Q: What does rev-vdW-DF2 give for HfTe2 in P6_3mc (+2% biaxial strain parallel to (0001))?
A: The theoretical bandgap energy is 0.0 eV.